HISS gives trititanium aluminide (P6_3/mmc, #194) ((10-10) plane strained biaxially by +1.2%) a calculated bandgap energy of 0.00 eV. When unstrained Ti3Al (P63/mmc) is measured, the band gap is 0 eV (metallic, no gap).

SevenNet-l3i5 (machine-learned potential) predicts that Ti4Co2AgIn4 (P2/m, #10) ((001) plane strained biaxially by +2.4%) has a strain energy Es of 7.591 meV atom⁻¹ and a mean in-plane stress (negative in compression) of 2.712 GPa.